First-principles data

r2SCAN+rVV10 run on Rb₃Sb₂OCl₁₀ [I4/mmm] finished: resistivity–mean free path product along the worst axis = 86.6 ×10⁻¹⁶ Ω m²
r2SCAN run on MgHf [R-3m] finished: resistivity–mean free path product along the worst axis = 31.7 ×10⁻¹⁶ Ω m²
r2SCAN run on Er5Si3 [P63/mcm] finished: resistivity–mean free path product along the worst axis = 45.1 ×10⁻¹⁶ Ω m²
r2SCAN run on SrAg₃As₂ [C2/m] finished: resistivity–mean free path product along the worst axis = 91.6 ×10⁻¹⁶ Ω m²
r2SCAN run on Ta₃CrAl₂C₂ [P3m1] finished: resistivity–mean free path product along the worst axis = 50.2 ×10⁻¹⁶ Ω m², current spin polarisation P = -4 %
r2SCAN run on CeRh₂B₂C [I4/mmm] finished: resistivity–mean free path product along the worst axis = 45.0 ×10⁻¹⁶ Ω m²
r2SCAN+rVV10 run on Y₅GaSe₅ [C2/m] finished: resistivity–mean free path product along the worst axis = 151 ×10⁻¹⁶ Ω m²
r2SCAN run on YZnGa [P-6m2] finished: resistivity–mean free path product along the worst axis = 15.3 ×10⁻¹⁶ Ω m²
r2SCAN run on Hf₃CoGa₃Ge₂ [P-62m] finished: resistivity–mean free path product along the worst axis = 22.8 ×10⁻¹⁶ Ω m², current spin polarisation P = -24 %
r2SCAN run on Nb3Mn8In [Cm] finished: resistivity–mean free path product along the worst axis = 63.5 ×10⁻¹⁶ Ω m²
r2SCAN run on NiPd₅Zn₆ [Cmmm] finished: resistivity–mean free path product along the worst axis = 15.4 ×10⁻¹⁶ Ω m²
r2SCAN run on MgHfZr2 [R-3m] finished: resistivity–mean free path product along the worst axis = 34.5 ×10⁻¹⁶ Ω m²